Formula  Symmetry  Case  Functional  Remark  Result
trigonal Ba8Ti3Nb4O24  P-3m1  -  HSE06  -  net magnetic moment μ 0.00 μB per atom
orthorhombic Sr2Ni  Pnma  -  r²SCAN  the magnetic order is undecided  max. atomic moment 0.37 Bohr magnetons; net magnetization 0.00 T; magnitude of the spin polarisation P at the Fermi energy 0.00 %; energy gain of the FM state over the most stable alternative spin configuration -3 meV per magnetic atom
orthorhombic La2Ru  Pnma  -  r²SCAN  -  heat of formation -0.32 eV/atom
cubic NaZr3N4  Pm-3m  -  r²SCAN  -  net magnetic moment μ 0.00 μB per atom
orthorhombic ordered Bi2Se1.5S1.5  Pmc21  -  r²SCAN+rVV10  -  acceptor ionisation energy in the hydrogen-like model 4.1 meV; orbit radius of an acceptor-bound hole in the hydrogenic model 30.7 Å; hydrogenic donor ionization energy ED 2.5 meV; effective donor Bohr radius aD 48.4 Å; static dielectric constant for point-charge screening 59.9
sulvanite-type copper tantalum sulfide  P-43m  -  r²SCAN+rVV10  -  calculated Eg^dir 2.50 eV
rhombohedral Ra4SrHf5O15  R-3m  -  r²SCAN  -  heat of formation -3.57 eV/atom
KAlO2  Fd-3m  (111) surface, atoms: as cut  HSE06, as a correction to r²SCAN+rVV10  -  HSE06 depth of the valence band maximum below the vacuum level 6.24 eV; HSE06 electron affinity 1.65 eV